DFT results

According to r²SCAN, Co2LaSiAs in I4mm has a DOS within ~0.2 eV of EF of 0.505 states/eV per atom, a spin polarization around the Fermi energy of -4.79 % and a largest local magnetic moment (spin contribution) of 0.925 μ_B. At the r²SCAN level, Al4Sb3N in Cm shows a volume per atom of 23 A^3/atom. At the GGA-PBEsol level, Sn3Ga3Au2CuZr3 in P-1 (-1% biaxial strain in the (010) plane) shows a min. optical phonon freq. at Γ (imag. as negative) of 37.24 cm⁻¹. At the DFT-LDA level, the Ba-Sr-Mg compound BaSrMg4 in Imm2 shows a DOS within ~0.2 eV of EF of 0.912 states/eV per atom. According to optPBE-vdW, the Ba-Zn-Ga-Al compound BaZnGa2Al in I-4m2 has a calculated band gap of 0.0 eV. According to SevenNet-l3i5 (machine-learned potential), HfCuPtPd in Pmmm has a Voigt–Reuss–Hill shear modulus of 54.89 GPa, an E_VRH of 149.7 GPa, a Poisson's ratio from the Hill-averaged bulk and shear moduli of 0.364, a longitudinal sound velocity vl (polycrystalline) of 4.221 km/s, an isotropic aggregate VS of 1.954 km/s and a ΘD (elastic) of 261.7 K. According to MACE-MPA-0 (machine-learned potential), the Nb-W-Mo compound NbW4Mo in C2/m (+3% uniaxial strain along [010], other dimensions held) (remark: without LO-TO splitting) has an ω_max(Γ) of 241 cm⁻¹. At the HSE level, the magnesium zirconium indium carbide MgZr4InC2 in P-6m2 shows a calculated band gap of 0.0 eV. At the GGA-PBEsol level, the barium strontium zinc oxide BaSrZn3O5 in Amm2 shows a density of 5.728 g/cm3, a mean nearest-neighbour (NN) spacing of 2.089 angstrom, an a-axis lattice constant of 3.550 angstrom, a b lattice parameter of 4.166 angstrom, a unit cell dimension c of 19.64 angstrom and a mean Zn-site bond distance (CN = 4) of 2.016 angstrom. At the r²SCAN level, V4CN3 in Cmm2 (on the lattice of Ta4CN3) (remark: doubtful) shows an electron-phonon coupling constant λ of 1.073 and an electron MFP at 300 K of 0.886 nm. At the r²SCAN level, Mg3Cu2In in P4/mmm (-0.75% biaxial strain in the (001) plane) shows a density of 4.970 g/cm3, a mean nearest-neighbour (NN) spacing of 2.757 angstrom and a minimum first-shell distance around In of 3.075 angstrom. At the GGA-PBEsol level, the zirconium tin oxide ZrSn2O6 in P-31m (remark: doubtful) shows a mh* (harmonic average over directions) of 1.257 m_e.